{"formula": "Mg5PdAg4", "sg": "#123", "xc": "SOGGA", "remark": "doubtful: it includes the strain energy of another functional's geometry", "formation energy per atom [eV atom⁻¹]": -0.31}
{"formula": "Sn2TiO4", "sg": "P42/mbc", "xc": "hybrid DFT (HSE06)", "remark": "doubtful: it includes the strain energy of another functional's geometry", "formation energy per atom [eV atom⁻¹]": -2.07}
{"formula": "TaIr4Al5", "sg": "#123", "xc": "DFT (PBEsol)", "formation energy per atom [eV atom⁻¹]": -0.79}
{"formula": "Zr4Fe2Pt2Sb3As", "sg": "C2", "xc": "MACE-MPA-0 (machine-learned potential)", "formation energy per atom [eV atom⁻¹]": -0.75}
{"formula": "Hf4Zr4C4N", "sg": "C2/m", "xc": "hybrid DFT (HSE06)", "formation energy per atom [eV atom⁻¹]": -1.02}
{"formula": "Fe5Al4Si", "sg": "P4/mmm", "xc": "DFT (PBEsol)", "formation energy per atom [eV atom⁻¹]": -0.43}
{"formula": "VSnS2Se2", "sg": "#10", "case": "freestanding sheet, layer number N = 1", "xc": "MS0", "remark": "doubtful: it includes the strain energy of another functional's geometry", "formation energy per atom [eV atom⁻¹]": -0.53}
{"formula": "ordered ZrTe0.5Se0.5", "sg": "#38", "xc": "DFT (r2SCAN)", "formation energy per atom [eV atom⁻¹]": -1.17}